Computed values

formula, space group, case, functional, remark, result
VW2Si6(001) surface, C222, thickness t = 12.9 Å, r²SCAN+SOC, doubtful: it includes the strain energy of another functional's geometry, γ_surf 2.20 J m-2
ZnPbF6(10-10) surface, R-3, thickness t = 4.6 Å, DFT-HSE06, -, calculated band gap E_g 1.73 eV
K2AuAgO4(010) surface, Amm2, thickness t = 4.3 Å, DFT-r2SCAN, -, γ_surf 0.20 J m-2
BiSb7S12, Pm, -, PBEsol+D3(BJ), doubtful: it includes the strain energy of another functional's geometry, mixing energy relative to Sb2S3 and Bi2S3 in the Pnma structure 1.016 meV per atom
Mo2Ir5Pt, Amm2, -, DFT-HSE06, doubtful: it includes the strain energy of another functional's geometry, ΔE_f -0.33 eV per atom
Hf5TiN6, P-6m2, "Zr_Hf (site 3 of 3), 1/20 substitution", SevenNet-0 (machine-learned potential), -, ΔE_sub 0.25 eV
Mg2Au2Ag3(100) surface, C2/m, thickness t = 4.4 Å, MS0, doubtful: it includes the strain energy of another functional's geometry, γ_surf 1.18 J m-2
MnPt4Fe2Co3, P2/m, -, PBEsol+DMFT, -, maximum long-time d-shell magnetic moment in the paramagnetic phase 3.456 Bohr magnetons; max. instantaneous d moment 3.649 Bohr magnetons
platinum disulfide, Pbca, "nanosheet, 2 monolayers", DFT (LDA), -, EA 4.28 eV
CdZn5SSe5, P3m1, "neutral Se vacancy (site 5 of 5), 36-atom cell", HSEsol, -, calculated largest eigenvalue gap in the neighborhood of the Fermi level 2.074 eV; calculated highest occupied to lowest unoccupied eigenvalue gap 2.074 eV
Sn3Pt2S8Se2, P3m1, "neutral Vac_S (site 4 of 8), 60 atoms per supercell, pure elements as reference", MACE-MPA-0 (machine-learned potential), doubtful: it includes the strain energy of another functional's geometry, defect formation enthalpy ΔH_f 1.75 eV
BaSrCu2Si2, P-3m1, -, DFT-HSE06, -, calculated band gap E_g 0.00 eV